1. As2Te3 [C2/m]: rev-vdW-DF2 mean atomic volume 27.6 A^3/atom
2. CsLuSn₂Se₆ (cesium lutetium tin selenide) [P1, triclinic]: HSEsol mean atomic volume 32.9 A^3/atom
3. K2CoH7 [Imm2]: DFT-PBE mean atomic volume 13.7 A^3/atom
4. LaO(O3) [Pcca]: r2SCAN+rVV10 mean atomic volume 13.8 A^3/atom